Simulation summary

At the HSE level, NiIn2 (I4/mcm) (remark: without LO-TO splitting) shows a highest zone-center phonon of 200 cm-1.